DFT results

r2SCAN+rVV10 run on orthorhombic PbICl (Pnma) finished: vibrational contribution to the free energy at 50 K = 14 meV per atom, vibrational contribution to the free energy at 100 K = 4 meV per atom, vibrational contribution to the free energy at 200 K = -31 meV per atom, vibrational contribution to the free energy at 298 K = -78 meV per atom, vibrational contribution to the free energy at 600 K = -266 meV per atom, vibrational contribution to the free energy at 1000 K = -577 meV per atom
DFT (r2SCAN) run on ZnMoN2 (P63mc), at 600 K finished: lattice contribution to the thermal conductivity = 9.7 W/(m K), phonon thermal conductivity of the isotopically pure crystal = 10 W/(m K), polycrystalline lattice thermal conductivity (100 nm grain size) = 8.0 W/(m K), lattice contribution to the thermal diffusivity = 2.7 mm²/s, C_V/V = 3.59 MJ/(m³ K), heat-capacity-weighted anharmonic linewidth-to-frequency ratio in percent = 2.7
DFT (r2SCAN) run on monoclinic Ag2Pt3O8 (C2/m) (remark: without LO-TO splitting) finished: maximum zone-center phonon frequency (no LO-TO splitting) = 625 1/cm
DFT (r2SCAN) run on Ag2CdO4 (I41/a), at 300 K finished: lattice contribution to the thermal conductivity = 6.5 W/(m K), phonon thermal conductivity of the isotopically pure crystal = 6.6 W/(m K), polycrystalline lattice thermal conductivity (100 nm grain size) = 4.5 W/(m K), lattice contribution to the thermal diffusivity = 2.4 mm²/s, C_V/V = 2.68 MJ/(m³ K), heat-capacity-weighted anharmonic linewidth-to-frequency ratio in percent = 1.6
DFT (r2SCAN) run on hexagonal YFeCo3B (P6/mmm) finished: vibrational contribution to the free energy at 50 K = 44 meV per atom, vibrational contribution to the free energy at 100 K = 42 meV per atom, vibrational contribution to the free energy at 200 K = 29 meV per atom, vibrational contribution to the free energy at 298 K = 6 meV per atom, vibrational contribution to the free energy at 600 K = -106 meV per atom, vibrational contribution to the free energy at 1000 K = -311 meV per atom
r2SCAN+rVV10 run on tetragonal AgAl5Se8 (P-42m) finished: specific heat at constant volume at 298 K = 0.361 J g⁻¹ K⁻¹
r2SCAN+rVV10 and r2SCAN run on plumboselite (Pb3O2(SeO3)) (Cmc21) finished: hole Fröhlich coupling constant = 4.26, binding energy of the hole polaron = 167 meV, mean energy of the longitudinal polar phonons = 37 meV
DFT (r2SCAN) run on tetragonal Na5Tb4Si4O16F (I-4) finished: root-mean-square displacement of sodium along the c axis at 298 K = 0.159 angstrom, √⟨u_⊥c²⟩ of Na at 298 K = 0.109 angstrom, root-mean-square displacement of terbium along the c axis at 298 K = 0.069 angstrom, √⟨u_⊥c²⟩ of Tb at 298 K = 0.064 angstrom, root-mean-square displacement of silicon along the c axis at 298 K = 0.061 angstrom, √⟨u_⊥c²⟩ of Si at 298 K = 0.068 angstrom